{"compound": "BeGa2GeN4", "space_group": "I-42m, No. 121", "method": "DFT (r2SCAN)", "shear modulus of elasticity [GPa]": 129, "Young's modulus E [GPa]": 317}
{"compound": "neodymium dysprosium telluride (NdDyTe2)", "space_group": "R3m, No. 160", "method": "r²SCAN+rVV10", "cell volume per atom [Å3/atom]": 30.2}